Calculated properties

| Compound | Space group | Case | Theory | Remark | Calculated E_gap [eV] |
|---|---|---|---|---|---|
| double perovskite Cs2BiCuCl6 | Fm-3m | - | HSEsol | - | 2.11 |
| Tl3NbTe4 | I-43m | - | HSE | - | 1.82 |
| K9Rh2O9 | P1 | - | r²SCAN | - | 0.44 |
| scheelite-type lanthanum orthoarsenate | - | - | GGA-PBE | - | 3.96 |
| TiCrF6 | R-3, No. 148 | - | HSE | - | 2.51 |
| ZnPtTb | Pnma, No. 62 | - | GGA-PBE | 4f levels left out | 0.00 |
| LaTlO2 | P63/mmc, No. 194 | - | HSE | - | 2.70 |
| AgFr2AsBr6 | P4mm, No. 99 | - | HSE | - | 0.71 |
| Be2Pt2Ce | P-3m1, No. 164 | - | GGA-PBE | - | 0.00 |
| Zr3Co | Cmcm | no spin | r²SCAN | - | 0.00 |
| Hf2LuNaO6 | R3, No. 146 | - | r2SCAN+rVV10 | - | 5.50 |
| Tl4OBr2 | I4/mmm, No. 139 | - | HSE | - | 0.89 |